First-principles data

With PBE0-D3(BJ)//ωB97X-D3(BJ), we obtain for the gas-phase protolysis NbCl5 + CH3C(O)OH → Nb(CH3C(O)O)Cl4 + HCl (remark: the same calculation in ωB97M-V missed its lab check on transition metals' reaction enthalpies) a ΔrH(298 K) of -20.8 kJ/mol. With PW6B95-D3(BJ)//ωB97X-D3(BJ), we obtain for gas-phase abstraction from Ga(C₂H₅)₃ by atomic chlorine to form Ga(CH₃CH)(C₂H₅)₂ and HCl a ΔrH(298 K) of -42.0 kJ/mol. With r²SCAN-D4//ωB97X-D3(BJ), we obtain for the gas-phase abstraction MoHCp(CO)3 + NH2 → MoCp(CO)3 + NH3 (remark: the same calculation in ωB97M-V missed its lab check on transition metals' reaction enthalpies) a ΔrH(298 K) of -149.1 kJ/mol. Calculations on the gas-phase reaction Al(CH3CH(CH3)O)(CH3)2 + Si(NH2)(OSiH3)3 → Al(CH3CH(CH3)O)(CH3)(NH2) + Si(CH3)(OSiH3)3 (second reactant: a molecular model of an amino group on oxide; surface modeled: silicon oxynitride) with CCSD(T)//ωB97X-D3(BJ) (remark: not checked against measurements) yield a ΔrH(298 K) of -30.3 kJ/mol.